Calculations on a (1 0 0) slab of tetragonal YNi2Sb2 in P4/nmm (4.4 Å slab) with r2SCAN yield a mean nearest-neighbour distance of 2.571 Å, a geometric slab thickness excluding atomic radii of 3.122 Å and a minimum atomic pair distance r_min of 2.523 Å.
With HSE06, we obtain for triclinic Rb5Co2O4 in P-1 (remark: doubtful) a calculated widest gap in the density of states around E_F of 2.292 eV.
With r2SCAN, we obtain for the (110) surface of Sr4Mg5La in P4/mmm (8.6 Å film) a mean nearest-neighbour distance of 3.480 Å, a geometric slab thickness excluding atomic radii of 5.998 Å and a minimum atomic pair distance r_min of 3.341 Å.
Calculations on the (101) surface of NiCu4Al5 in P4/mmm (11.6 Å film) with TASK yield a vacuum work function of 4.24 eV.
Calculations on a (11-20) slab of hexagonal LaZnSi in P63/mmc (6.3 Å slab) with PBEsol yield a DOS near E_F (about ±0.2 eV) of 0.656 states/eV per atom.
Calculations on a Gd atom occupying a La lattice site (Gd_La) in trigonal SrLaIr in P3m1 (site fraction 1/9) with PBEsol yield a substitutional energy of 0.15 eV.
With r2SCAN, we obtain for Sn substituting for In (site 2 of 6) in In6Al2P7Sb in R3m (1 in 18) (remark: doubtful) a total spin magnetic moment of the cell of 0.479 Bohr magnetons and a largest on-site spin moment of 0.065 Bohr magnetons.
With r²SCAN+rVV10, we obtain for a Ga atom occupying a vanadium lattice site (Ga_V) in trigonal VSnS2Se2 in P-3m1 (site fraction 1/4) a substitutional energy of 1.68 eV.
With PBEsol, we obtain for Ni on a lattice site (Ni_Ti) in α-Ti (site fraction 1/36) a substitutional energy of -0.10 eV.
With MGGAC, we obtain for a (1 0 0) slab of monoclinic Pd4AuIn in C2/m (12.6 Å slab) a vacuum work function of 4.50 eV.
Calculations on a neutral vacant Hf site (Va_Hf) in orthorhombic HfGeO4 in P21212 (24-atom cell, chemical potentials of the pure elements) with mBEEF (remark: doubtful: it includes the strain energy of another functional's geometry) yield a defect formation energy of 18.07 eV.
With PBEsol+U+SOC, we obtain for a (0 0 1) slab of cubic LaFeF6 in Fm-3m (4.3 Å slab) (remark: doubtful: it includes the strain energy of another functional's geometry) an E_surf of 0.59 J m-2.
With PBEsol, we obtain for a (1 0 0) slab of tetragonal SrMgGaGe2 in I-4m2 (6.5 Å slab) a DOS near E_F (about ±0.2 eV) of 0.435 states/eV per atom.
Calculations on a (1 1 0) slab of tetragonal ZrPd5In4 in P4/mmm (4.7 Å slab) with r2SCAN yield an E_surf of 0.93 J m-2.
Calculations on a (1 0 1) slab of tetragonal Y5PtAu4 in P4/mmm (10.4 Å slab) with HSE12s yield a DOS near E_F (about ±0.2 eV) of 0.525 states/eV per atom.
Calculations on a neutral Pt-on-Au antisite in PtAu in P4/nmm (36-atom cell) with r²SCAN+rVV10 yield a DOS near E_F (about ±0.4 eV) of 0.839 states/eV per atom.